Q: What does r²SCAN+rVV10 give for the F-43m InP(110)/R-3c NdAlO3(10-14) interface, coincidence cell 2?
A: The W_sep is 0.946 J/m2, the smallest cross-interface atomic separation is 2.15 Å and the interface dipole potential step ΔV is 0.499 eV.

Task: estimate the r²SCAN+rVV10 result for the Pnma LaYO3(110)/Fm-3m Li2Te(111) interface.
Answer: W_sep 0.922 J/m2, smallest cross-interface atomic separation 1.78 Å and interface dipole potential step ΔV -0.882 eV